Calculations on monoclinic NaSrBP2O8 (space group #9) with r2SCAN yield a volumetric mass density of 3.07 g/cm³, an energy relative to competing phases of 22 meV per atom and an atomisation energy per atom of 5.66 eV/atom.
As measured, CaSiO3 (C2/c) has a density of 2.9 g/cm³ (pseudowollastonite). With r2SCAN, we obtain for two-layer pseudowollastonite (calcium metasilicate) a volumetric mass density of 2.93 g/cm³, an energy relative to competing phases of 17 meV per atom and an atomisation energy per atom of 6.30 eV/atom.
With Boltzmann equation in r2SCAN, we obtain for rhombohedral Zn3Al2O6 (space group #160) a relative coherence contribution to the lattice thermal conductivity at 300 K (r2SCAN) of 2.54 %, a max/min LTC anisotropy at 300 K (DFT-r2SCAN + BTE) of 1.81, a minimum principal component of κ_ph(300 K) from the BTE at the r²SCAN level of 8.91 W/(m·K), an average frequency-normalised phonon broadening at 300 K at the r2SCAN level of 1.9 % and an isotropic average of the lattice thermal conductivity tensor at 300 K (Boltzmann transport, r2SCAN meta-GGA) of 13.70 W/(m·K).
Calculations on popovite (Cu5O2(AsO4)2) with r2SCAN+U yield a MFP above which phonons contribute half of κ_L at 300 K from the Boltzmann transport equation with r²SCAN+U of 23.5 nm, a four-phonon scattering fraction for heat-carrying modes at 300 K from the Boltzmann transport equation with r2SCAN+U of 23.0 % and an enhancement of lattice thermal conductivity by isotopic purification at 300 K (r2SCAN+U) of 0.22 %.